hybrid DFT (HSE06) predicts that a Si_Ga-V_O pair in indium gallium zinc oxide (InGaZnO4) in P2/m (cation-ordered structure, lowest-energy configuration for each charge state) (remark: the pair may not be bound; not checked against measurements) has a variation in defect formation energy with Fermi level at the top of the valence band, charge state +3, isotropic volume change of -1.5% of 142 meV, a variation in defect formation energy with Fermi level at the top of the valence band, charge state +3, isotropic volume change of +1.5% of -157 meV, a formation energy at -2% (001) biaxial strain relative to the unstrained crystal, charge state +3, Fermi level at the valence band maximum of -583 meV, a formation energy at +2% (001) biaxial strain relative to the unstrained crystal, charge state +3, Fermi level at the valence band maximum of 362 meV, a formation energy relative to the unstrained crystal at -1% strain under [100] uniaxial stress, charge +3, Fermi energy at the valence band edge of -18 meV and a formation energy relative to the unstrained crystal at +1% strain under [100] uniaxial stress, charge +3, Fermi energy at the valence band edge of 12 meV.
DFT (PBEsol) gives Mn_Co in fluorite-type cobalt disilicide (remark: not checked against measurements) a formation energy relative to the unstrained crystal at -1.5% hydrostatic volume strain of 58 meV, a formation energy relative to the unstrained crystal at +1.5% hydrostatic volume strain of -58 meV, a strain-induced change in formation energy, (001) biaxial strain of -2% of 32 meV, a strain-induced change in formation energy, (001) biaxial strain of +2% of -79 meV, a ΔEf at -1% strain under uniaxial stress along [100] of 7 meV and a ΔEf at +1% strain under uniaxial stress along [100] of -12 meV.
hybrid DFT (HSE06) predicts that Ni_La in hexagonal lanthanum(III) oxide (energetically preferred configuration in each charge state) (remark: the supercell may bias an open shell's anisotropy; not checked against measurements) has a variation in defect formation energy with Fermi level at the top of the valence band, charge state -2, isotropic volume change of -1.5% of 39 meV, a variation in defect formation energy with Fermi level at the top of the valence band, charge state -2, isotropic volume change of +1.5% of -60 meV, a formation energy at -2% (001) biaxial strain relative to the unstrained crystal, charge state -2, Fermi level at the valence band maximum of 74 meV, a formation energy at +2% (001) biaxial strain relative to the unstrained crystal, charge state -2, Fermi level at the valence band maximum of -418 meV, a change in defect formation energy at -1% strain under uniaxial stress along [100] for charge state -2, most favorable orientation, Fermi level at the VBM of -70 meV and a change in defect formation energy at +1% strain under uniaxial stress along [100] for charge state -2, most favorable orientation, Fermi level at the VBM of -72 meV.
hybrid DFT (HSE06) gives a V_O-H_i pair in wurtzite beryllium monoxide in P63mc (energetically preferred configuration in each charge state) (remark: not checked against measurements) a variation in defect formation energy with Fermi level at the top of the valence band, charge state -1, isotropic volume change of -1.5% of 71 meV, a variation in defect formation energy with Fermi level at the top of the valence band, charge state -1, isotropic volume change of +1.5% of -76 meV, a formation energy at -2% (001) biaxial strain relative to the unstrained crystal, charge state -1, Fermi level at the valence band maximum of 67 meV, a formation energy at +2% (001) biaxial strain relative to the unstrained crystal, charge state -1, Fermi level at the valence band maximum of -248 meV, a change in defect formation energy at -1% strain under uniaxial stress along [100] for charge state -1, most favorable orientation, Fermi level at the VBM of 12 meV and a change in defect formation energy at +1% strain under uniaxial stress along [100] for charge state -1, most favorable orientation, Fermi level at the VBM of -63 meV.
RPBE gives W on Ni's site in Ni in Fm-3m (remark: this method missed its lab check) a formation energy relative to the unstrained crystal at -1.5% hydrostatic volume strain of 77 meV, a formation energy relative to the unstrained crystal at +1.5% hydrostatic volume strain of -71 meV, a strain-induced change in formation energy, (111) biaxial strain of -2% of 156 meV, a strain-induced change in formation energy, (111) biaxial strain of +2% of -124 meV, a ΔEf at -1% strain under uniaxial stress along [100] of 14 meV and a ΔEf at +1% strain under uniaxial stress along [100] of -14 meV.
hybrid DFT (HSE06) predicts that Cu_Ga in 3C-gallium monophosphide (energetically preferred configuration in each charge state) (remark: not checked against measurements) has a variation in defect formation energy with Fermi level at the top of the valence band, charge state -1, isotropic volume change of -1.5% of -40 meV, a variation in defect formation energy with Fermi level at the top of the valence band, charge state -1, isotropic volume change of +1.5% of 37 meV, a ΔEf at -2% biaxial strain in the (001) plane, lowest-energy defect orientation, q = -1, EF = E_VBM of -221 meV, a ΔEf at +2% biaxial strain in the (001) plane, lowest-energy defect orientation, q = -1, EF = E_VBM of -208 meV, a change in defect formation energy at -1% strain under uniaxial stress along [110] for charge state -1, most favorable orientation, Fermi level at the VBM of -118 meV and a change in defect formation energy at +1% strain under uniaxial stress along [110] for charge state -1, most favorable orientation, Fermi level at the VBM of -51 meV.
DFT (PBEsol) predicts that Sc on W's site in W in Im-3m (remark: this method missed its lab check) has a formation energy relative to the unstrained crystal at -1.5% hydrostatic volume strain of 58 meV, a formation energy relative to the unstrained crystal at +1.5% hydrostatic volume strain of -65 meV, a strain-induced change in formation energy, (110) biaxial strain of -2% of 68 meV, a strain-induced change in formation energy, (110) biaxial strain of +2% of -125 meV, a ΔEf at -1% strain under uniaxial stress along [100] of 15 meV and a ΔEf at +1% strain under uniaxial stress along [100] of -21 meV.
hybrid DFT (HSE06) predicts that Ge on Si's site in α-quartz SiO2 in P3221 (in its lowest form at each charge) (remark: not checked against measurements) has a change in defect formation energy at -1.5% volumetric strain under hydrostatic deformation, charge state 0 of 5 meV, a change in defect formation energy at +1.5% volumetric strain under hydrostatic deformation, charge state 0 of -3 meV, a formation enthalpy change of the defect in charge state 0 with -2% equibiaxial strain in the (001) plane of 12 meV, a formation enthalpy change of the defect in charge state 0 with +2% equibiaxial strain in the (001) plane of -4 meV, a formation energy at -1% strain under [100] uniaxial stress relative to the unstrained crystal, charge state 0, energetically most favourable orientation of -3 meV and a formation energy at +1% strain under [100] uniaxial stress relative to the unstrained crystal, charge state 0, energetically most favourable orientation of -5 meV.